Computed values

| Compound | Symmetry | Case | Method | Remark | Result | measured |
|---|---|---|---|---|---|---|
| half-Heusler BiNiY | #216 | - | GW (G0W0 from PBE) | - | calculated smallest direct gap 1.091 eV | - |
| defect chalcopyrite mercury gallium selenide | #82 | under uniaxial strain of -1.5% in the [001] direction | PBEsol | without LO-TO splitting | top optical phonon 254 cm-1 | - |
| ordered GaP0.5As0.5 | #115 | with the lattice vectors of In2PAs | PBEsol | doubtful | shear modulus (Hill average) 31.33 GPa; Young's modulus (Hill average) 62.77 GPa; elastic constant C11 64.94 GPa; elastic constant C12 -4.63 GPa; elastic constant C13 2.64 GPa; elastic constant C33 57.82 GPa | - |
| WNbS3Te | #156 | -3% biaxial strain parallel to (0001) | rev-vdW-DF2 | - | density of states within about 0.2 eV of the Fermi level 0.323 states/eV per atom | - |
| Nb3Si | Pm-3m | - | PBE | - | density 7.587 g/cm³; mean distance to the nearest neighbour 2.874 Å; lattice constant a 4.065 Å; mean distance from the Nb site to its 12 nearest neighbours 2.874 Å | a = 4.211 Å (cubic, Cu3Au type); Nb3Si (Ni3P type): density = 7.3 g/cm³ |
| TaHfSe2Te2 | - | 2D sheet | WC | - | density of states within about 0.2 eV of the Fermi level 0.463 states/eV per atom | - |
| VCr2AlO6 | R3 | -2% biaxial strain in the (0001) plane | PBE | not the ground state | lattice constant a 4.885 Å; lattice constant c 13.81 Å; density 4.852 g/cm³; mean distance to the nearest neighbour 1.922 Å; shortest distance from Cr to its first shell of neighbours 1.950 Å; longest distance from Cr to its first shell of neighbours 2.035 Å | - |
| CuAu-ordered In0.5Ga0.5P | #115 | - | GFN1-xTB (tight binding) | - | shear modulus (Hill average) 32.94 GPa; Young's modulus (Hill average) 85.78 GPa; elastic constant C11 122.8 GPa; elastic constant C12 36.38 GPa; elastic constant C13 57.20 GPa; elastic constant C33 102.8 GPa | - |